Computed values

crystal & symmetry & system & functional & remark & result \\
\hline
orthorhombic HfO2 & #29 & pair made of Ti on the Hf site and Si on the Hf site, charge -3, spin 3/2, about C1 symmetry, nucleus: O with 1 Si at 1.67 Å, 1 Hf at 2.11 Å and 1 Ti at 2.20 Å, 2.2 Å from the atom with the most spin & r2SCAN on HSE06 geometries & a state with opposed spins is lower; the ground state is unsure; the electron may be partly the host's own; in a test radical the isotropic part was over 25% off the all-electron value & ¹⁷O isotropic hyperfine coupling constant -15.6 MHz; ¹⁷O anisotropic hfi parameter (A∥ − a)/2 -2.86 MHz \\
α-Al2O3 & #167 & pair made of Ga on the Al site and Cl on the O site, charge +2, spin 1/2, about C1 symmetry, nucleus: O with 4 Al at 1.90 to 2.10 Å, 2.34 Å from the atom with the most spin & DD-PBE0 on HSE06 geometries & - & ¹⁷O isotropic hyperfine coupling constant -46.5 MHz; ¹⁷O anisotropic hfi parameter (A∥ − a)/2 -51.1 MHz; nuclear quadrupole coupling constant of ¹⁷O -3.59 MHz; atomic spin population (Voronoi partitioning) 0.300 electrons \\